* diffusion of the pair of substitutional P and a vacancy on Si sites along the (011) twin boundary in C54 TiSi2, lattice parameters labelled so that a < b < c: PBEsol (remark: not checked against measurements) segregation energy from the same defect in bulk TiSi2 (negative if bound) -0.44 eV
* diffusion of the interstitial H along the coincidence interface of C54 TiSi2(001) with Ru(0001), matched at 1:3 surface cells, rotated by 29.9°, Ru strained by 2% and 1.4%, with a the shortest axis and c the longest: PBEsol (remark: the same calculation in r2SCAN missed its lab check; an idealized interface; the defect probably lies lower away from the interface) segregation energy from the same defect in bulk TiSi2 (negative if bound) -0.10 eV
* diffusion of the pair of substitutional As and a vacancy on Si sites along the coherent interface of C54 TiSi2(001) with O-terminated α-quartz SiO2(0001), supercell of 1:1 surface unit cells, 0.1° in-plane rotation, -2.9% and -3.4% strain applied to SiO$_{2}$, indexed with a < b < c: PBEsol (remark: the same calculation in r2SCAN missed its lab check; an idealized interface) segregation energy from the same defect in bulk TiSi2 (negative if bound) -2.57 eV